Formula & Symmetry & Case & Theory & Remark & Work function φ [eV] & measured \\
\hline
TaNbSe8 & P422 & (110) surface, 16.7 Å film & r²SCAN+D3(BJ)-ATM & - & 4.1 & - \\
Ce-Sn compound CeSn3 & - & (111) film, about 8 Å thick, with La for the outermost Ce & GGA-PBE & - & 3.8 & - \\
Bi2InSbTe6 & - & Sn substituting for Bi (site 1 of 2) in a sheet, 1 in 4 & GGA-PBEsol & doubtful & 4.8 & - \\
HfZrCO & No. 160 & (11-20) facet, 9.7 Å film & r²SCAN & - & 3.0 & - \\
ω-Ti & - & (11-20) facet, 6.8 Å film & GGA-PBEsol & - & 4.5 & Ti (hcp, P63/mmc): work function 4.33 eV \\
Ba-Tl compound BaTl2 & No. 194 & (10-10) facet, 9.1 Å film & vdW-DF-C09 & - & 3.7 & - \\
Ru-Co-Ni compound Ru2CoNi & No. 47 & (110) facet, 6.3 Å film & GGA-PBEsol & - & 5.2 & - \\
ordered W0.5Mo0.5Si2 & No. 12 & (100) facet, 15.6 Å film & DFT-LDA & - & 4.7 & - \\
Mg2NiZnSn2 & R3m & (11-20) surface, 8.7 Å film & DFT-LDA & - & 4.0 & - \\
titanium molybdenum nitride TiMo3N2 & No. 44 & (010) facet, 8.4 Å film & r²SCAN & - & 3.9 & - \\
Ru & - & (0001) film, about 8 Å thick, with Ir for the outermost Ru & vdW-DF & - & 5.0 & - \\
manganese nickel telluride MnNiTe2 & No. 164 & (10-10) facet, 13.9 Å film & GGA-PBEsol & - & 4.7 & - \\